DFT results

1. Cd2BiAsTe6 (space group P31m): revPBE density of states within about 0.2 eV of the Fermi energy 0.588 states/eV per atom